First-principles data

Within harmonic transition-state theory on RPBE//rev-vdW-DF2, the elementary step Mo((CH<sub>3</sub>)<sub>3</sub>CN)2(N(CH<sub>3</sub>)<sub>2</sub>)2(ads) → Mo(CH<sub>3</sub>C(CH<sub>2</sub>)(CH<sub>3</sub>)N)((CH<sub>3</sub>)<sub>3</sub>CN)(N(CH<sub>3</sub>)<sub>2</sub>)2(ads) + H(ads) on CO-precovered Mo(110) (9.1 CO nm⁻²) (1.75 nm² cell) (remark: the barrier may be far too high, as the path may not begin at the reactant's lowest pose; may be too fast, as any rise to the separated fragments isn't counted; the reactant is unbound in this method, so this means little) is found to have a log10 of the forward rate constant in s⁻¹ (200 °C) of 1.7, a log10 of the forward rate constant in s⁻¹ (300 °C) of 3.9 and a log10 of the forward rate constant in s⁻¹ (400 °C) of 5.6.